DFT results

Compound	Space group	Case	Method	Remark	Result
hydroxylated (001) surface of monoclinic HfO2 with 7.6 bridging OH groups per nm²	-	C atom (in C3H9Si; bonded to 3 H and Si; one of 3 alike) of the adsorbed product of the step O-H* + SiMe3(NMe2) → O-SiMe3* + HNMe2, adsorbate coverage of 0.95 per nm²	r2SCAN on r2SCAN+rVV10 geometries	the product may have lower forms	Bader charge on C in the ground state -0.82 e; Bader charge of C with the core hole (hole charge included) -1.40 e; core-hole-induced increase in the adsorbate's Bader electron count (overestimates CT) 0.09; initial-state C 1s CLS range over like atoms (max − min) 0.07 eV
reaction N2H4* → NH2NH* + H* on Ru(0001) precovered with 0.6 cymene per nm²	-	1.59 nm² cell, cymene: p-cymene	rev-vdW-DF2	not checked against measurements	reaction energy with each species adsorbed separately -0.78 eV
a-In–Ga–Zn–O with cation ratio In:Ga:Zn = 4:2:3	-	O atom (neighbours In at 2.07 Å (which has 5 O), In at 2.13 Å (5 O), In at 2.16 Å (6 O)), defect-free, quenched sample 3, rearranged to a lower-energy structure, broadened by 1 eV, energy axis aligned to the experimental ZnO peak	LAK with a full core hole on r2SCAN geometries	such values missed their lab check; a learned potential made the glass	leading-edge position of the O K-edge XAS at σ_abs = 0.25 Mb 531.05 eV; O K-edge XAS intensity-weighted average energy (IWAE, 528–548 eV) 538.17 eV; position of the 1st of 3 absorption peaks at the O K edge 532.6 eV; E_peak (O K-edge XAS, 2nd of 3 peaks) 540.6 eV; hν at O K-edge XAS peak 3 of 3 546.4 eV
reactant complex of the gas-phase abstraction WH2Cp2 + CH3 → WHCp2 + CH4	-	spin multiplicity 2	PW6B95-D3(BJ)//ωB97X-D3(BJ)	not checked against measurements; strong spin-orbit coupling is left out	H − H(separated reactants) at 298 K -5.7 kJ mol⁻¹
monoclinic ZrO2	P21/c	interstitial Fe	HSE06 hybrid DFT	a lower state may be missing; this method missed its lab check on levels	zero-phonon line (ZPL) for electron capture at q = +3 3.30 eV; lattice relaxation energy for electron capture by the +3 charge state 1.35 eV; average phonon energy ⟨ħω⟩ for electron trapping at a defect of charge +3 80 meV; lower limit on the Huang–Rhys factor for electron capture by a center of charge +3 17.0; classical electron capture barrier ΔEb (initial charge +3) 0.70 eV; emission peak energy for radiative electron capture in charge state +3 1.94 eV
Si-doped antipolar orthorhombic Pbca Hf0.5Zr0.5O2 with 6.25% of the cation sites occupied by Si	-	epitaxially strained to the (111) plane of the polar phase at -2% biaxial strain, in its own lowest-energy orientation, single Hf15Zr15Si2O64 SQS	DFT-LDA	not checked against measurements	short lattice constant of the pseudocubic cell 4.923 Å; intermediate pseudocubic lattice constant 4.978 Å; length of the longest pseudocubic cell edge 5.132 Å
Br atom elimination from PBr3 upon gas-phase electron capture to leave the PBr2⁻ anion	-	-	CCSD(T)//ωB97X-D3(BJ)	not checked against measurements	0 K thermochemical threshold energy 0.64 eV
a-In–Ga–Zn–O with cation ratio In:Ga:Zn = 2:1:1	-	O atom (bonded to 3 In; 3.97 Å from the defect) at an O vacancy holding one H (charge -1; as H on metal; the missing O was bonded to 1 In, 1 Ga and 2 Zn; nearest metals In at 1.8 Å, Zn at 2.0 Å, Zn at 2.3 Å, Ga at 2.7 Å and Ga at 3.5 Å)	HSE06 on r2SCAN geometries	such values missed their lab check; a learned potential made the glass; it may ionize in a larger cell; metals trap two of the electrons, and in HSE06 such forms are almost never as stable as charge +1	electric quadrupole coupling constant C_Q of the O-17 nucleus 5.16 MHz